DFT results

| Crystal | Symmetry | System | Theory | Remark | Result |
|---|---|---|---|---|---|
| Rh3BSn | I4/mcm | Ga substituting for Sn, 1 in 6 | r2SCAN | - | lattice parameter along the a axis 5.706 Å; cell length c 8.455 Å; average distance from the impurity site to the 8 nearest atoms 2.690 Å; change in cell volume per atom -1.131 % |
| (0001)-oriented Fe3As surface | P6_3/mmc | 4.2 Å slab | PBEsol | - | total magnetic moment per atom 1.60 Bohr magnetons per atom |
| (001)-oriented Sc2CuS surface | Cmcm | 11.2 Å slab | HSEsol | - | work function Φ 3.22 eV |
| YTi2Co3 | P4/mmm | - | r2SCAN | - | volume per atom 14.5 Å³ per atom |
| Ba8RhAu4 | R-3m | In substituting for Au (site 1 of 2), 1 in 8 | SOGGA | - | density of electronic states g(E) within roughly 0.4 eV on either side of the Fermi level 0.810 states/eV per atom |
| Zr2TiS6 | C2/m | isolated sheet, 1 layer thick | r2SCAN+D3(BJ) | - | electron affinity χ 5.61 eV |
| Sn3Ge3Se4Te2 | Cm | I dopant on a Te site (next to 4 Ge and 2 Sn), 1 in every 6 substituted | HSE06 | doubtful: it includes the strain energy of another functional's geometry | energy of substitution 0.80 eV |
| In3Ga5Se6S2 | P3m1 | neutral S-on-Se antisite defect (site 1 of 6), calculated in a cell of 48 atoms | B1WC | - | calculated largest spacing between adjacent energy levels near the Fermi level 1.310 eV; calculated energy of the lowest unoccupied state relative to the highest occupied state 1.310 eV |